Computed values

TlTbTe2 (R-3m), at 300 K by r²SCAN+rVV10 → cubic forces at classical thermal displacements percent of harmonic 22, four phonon percent of heat carrying phonons scattering 17, tunnelling percent of conductivity 6
Sr₃ScRhO₆ (R3̄c, rhombohedral), at 300 K by DFT-r2SCAN → cubic forces at classical thermal displacements percent of harmonic 14, four phonon percent of heat carrying phonons scattering 6, tunnelling percent of conductivity 7